## Cu4 Pr3 Sn4 (Immm)
r2SCAN results
ρa(300 K): 17 micro-ohm cm
electrical resistivity along the b axis at 300 K: 33 micro-ohm cm
ρ (I ∥ c) at 300 K: 38 micro-ohm cm

## Ni2 P2 Y1 (I4/mmm)
r2SCAN results
ρa(300 K): 21 micro-ohm cm
ρ (I ∥ c) at 300 K: 14 micro-ohm cm

## C3 Hf1 Zr2 (P3̄m1)
PBEsol+SOC results
ρa(300 K): 15 micro-ohm cm
ρ (I ∥ c) at 300 K: 15 micro-ohm cm

## Ca2MgPd2 (Immm)
r2SCAN results
ρa(300 K): 6.2 micro-ohm cm
electrical resistivity along the b axis at 300 K: 7.2 micro-ohm cm
ρ (I ∥ c) at 300 K: 9.0 micro-ohm cm

## Al3 Ru2 (I4/mmm)
r2SCAN results
ρa(300 K): 6.4 micro-ohm cm
ρ (I ∥ c) at 300 K: 21 micro-ohm cm

## Ag1 Cu7 (Pmmm)
r2SCAN results
ρa(300 K): 2.1 micro-ohm cm
electrical resistivity along the b axis at 300 K: 1.9 micro-ohm cm
ρ (I ∥ c) at 300 K: 2.2 micro-ohm cm

## Ge1 Rh1 Zr1 (Pnma)
r2SCAN results
ρa(300 K): 100 micro-ohm cm
electrical resistivity along the b axis at 300 K: 76 micro-ohm cm
ρ (I ∥ c) at 300 K: 69 micro-ohm cm

## Hf1 N1 Ta1 (P4/nmm)
PBEsol+SOC results
ρa(300 K): 21 micro-ohm cm
ρ (I ∥ c) at 300 K: 33 micro-ohm cm

## Ag1 Pd2 Pt1 (Cmmm)
r2SCAN results
ρa(300 K): 9.2 micro-ohm cm
electrical resistivity along the b axis at 300 K: 10 micro-ohm cm
ρ (I ∥ c) at 300 K: 7.1 micro-ohm cm

## Ni2 Ta1 (I4/mmm)
r2SCAN results
ρa(300 K): 17 micro-ohm cm
ρ (I ∥ c) at 300 K: 21 micro-ohm cm

## La1 Zn2 (Imma)
r2SCAN results
ρa(300 K): 80 micro-ohm cm
electrical resistivity along the b axis at 300 K: 85 micro-ohm cm
ρ (I ∥ c) at 300 K: 83 micro-ohm cm

## Pd5HgAs (P4/mmm)
r2SCAN results
ρa(300 K): 9.1 micro-ohm cm
ρ (I ∥ c) at 300 K: 9.6 micro-ohm cm

## Al2 Au1 Ba1 (Cmcm)
PBEsol+SOC results
ρa(300 K): 22 micro-ohm cm
electrical resistivity along the b axis at 300 K: 52 micro-ohm cm
ρ (I ∥ c) at 300 K: 26 micro-ohm cm

## ScRhIrSi2 (I-4m2)
PBEsol+SOC results
ρa(300 K): 27 micro-ohm cm
ρ (I ∥ c) at 300 K: 12 micro-ohm cm

## Al4 Ge2 Ru1 Y2 (I4/mmm)
r2SCAN results
ρa(300 K): 31 micro-ohm cm
ρ (I ∥ c) at 300 K: 57 micro-ohm cm

## Ru1 Y3 (Pnma)
r2SCAN results
ρa(300 K): 150 micro-ohm cm
electrical resistivity along the b axis at 300 K: 120 micro-ohm cm
ρ (I ∥ c) at 300 K: 130 micro-ohm cm

## NiAs-type PtBi (P6₃/mmc)
PBEsol+SOC results
ρa(300 K): 14 micro-ohm cm
ρ (I ∥ c) at 300 K: 20 micro-ohm cm

## Co1 Sb1 Te1 (Pmn2₁)
r2SCAN results
ρa(300 K): 22 micro-ohm cm
electrical resistivity along the b axis at 300 K: 36 micro-ohm cm
ρ (I ∥ c) at 300 K: 27 micro-ohm cm

## Cu2Al3 (P-3m1)
r2SCAN results
ρa(300 K): 6.2 micro-ohm cm
ρ (I ∥ c) at 300 K: 7.6 micro-ohm cm

## Ni1 P1 Ta4 (P4/mcc)
r2SCAN results
ρa(300 K): 79 micro-ohm cm
ρ (I ∥ c) at 300 K: 38 micro-ohm cm

## Pd7 Se4 (P2₁2₁2)
r2SCAN results
ρa(300 K): 110 micro-ohm cm
electrical resistivity along the b axis at 300 K: 110 micro-ohm cm
ρ (I ∥ c) at 300 K: 71 micro-ohm cm

## LaBiS (P4/nmm)
PBEsol+SOC results
ρa(300 K): 9.7 micro-ohm cm
ρ (I ∥ c) at 300 K: 99 micro-ohm cm

## Ca1 Ga1 (Cmcm)
r2SCAN results
ρa(300 K): 23 micro-ohm cm
electrical resistivity along the b axis at 300 K: 99 micro-ohm cm
ρ (I ∥ c) at 300 K: 62 micro-ohm cm

## Al3 C1 Zr5 (P6₃/mcm)
r2SCAN results
ρa(300 K): 270 micro-ohm cm
ρ (I ∥ c) at 300 K: 46 micro-ohm cm